{"formula": "a-SiO2 (4.1 OH/nm²)", "case": "C atom (in C8H26N4Zr; bonded to 3 H and N; one of 8 alike) of reacted Zr(NMe2)4 (turned into C8H26N4Zr (with H2 from the slab, on O)), coverage 0.69 × 10¹⁴ cm⁻²", "xc": "r2SCAN on r2SCAN+rVV10 geometries", "remark": "one small patch, and a learned potential made the glass; the surface is metastable, as it has a lower form; other products may be lower", "Bader charge of C (ground state) [e]": 0.35, "Bader charge of C (with the core hole, counting its charge) [e]": -0.75, "adsorbate's gain of Bader electrons with the core hole (which overstates the charge transfer)": 0.10, "range of the initial-state C 1s shifts over the like atoms (highest less lowest) [eV]": 0.53}